| compound | case | theory | remark | result |
|---|---|---|---|---|
| Bi-doped GaN (P63mc, 1.39% of N sites substituted, 6.1×10²⁰ cm⁻³) | without spin-orbit coupling, periodic arrangement of neutral dopant atoms, undoped bulk r2SCAN cell dimensions | LAK on r2SCAN geometries | the same calculation in HSE06 missed its lab check; other states lie between the host-like edges | computed Eg(doped) − Eg(undoped), taken between host-like band edges 0.099 eV |
| cleavage of the Hf–O bond by HF in water for the Hf(OH)F2-OHf(OH)3 cluster model of HfO2 | 3 extra explicit H2O, [etchant] = 1 M, incoming ligand coordinates to the metal first | ωB97M-V/SMD//B3LYP-D4 | this method missed its lab check; includes the metal's uptake of water; the metal may hold too few waters; forms with a further bridge, which can be much lower, were left out | G(reactant complex) − G(separated reactants) at 25 °C -102.9 kJ mol⁻¹; relative Gibbs energy of TS1 (Hf-F bond forming and H transfer, 25 °C, separated reactants taken as zero) -85.7 kJ mol⁻¹; free energy at 25 °C of the intermediate with the bond unbroken and a new non-aqua ligand on the metal centre, relative to the isolated reactants -173.8 kJ mol⁻¹; G(TS2) − G(separated reactants) for the Hf–O bond-breaking step at 25 °C -110.6 kJ mol⁻¹; Gibbs free energy of the product complex relative to the separated reactants at 25 °C -125.5 kJ mol⁻¹ |
| wurtzite-phase Ga0.67Sc0.33N (0001) layer between two grounded B-terminated ZrB2 (0001) contacts | 8 cation planes thick, ordered alloy with zigzag chains of the rarer cation, AlB2-type ZrB2 strained to fit the film, abrupt single-domain model, at the interface that the polarization points away from | r2SCAN+rVV10 | not checked against measurements | distance between the film's outermost cation plane and the first electrode plane 2.31 Å; first-layer buckling of the electrode 0.48 Å; Q_Bader/A of the electrode's nearer half 5.36 e/nm²; mean Bader charge on the outermost nitrogen atoms of the film -1.82 e; height of the film's outermost N atom relative to its last cation plane 0.55 Å |
| adsorbate-free monoclinic WO3(001) surface | ordered monolayer of the thiol C6HF5S (R-SH → RS* + H*, R = pentafluorophenyl, H* on a surface anion) | rev-vdW-DF2 | not checked against measurements; a small difference, which magnifies errors; at one density or more, protons moved, so the layer isn't quite the equation's product | incremental reaction energy per added molecule (1.84 → 3.69 nm⁻², negative if exothermic) -0.9 eV |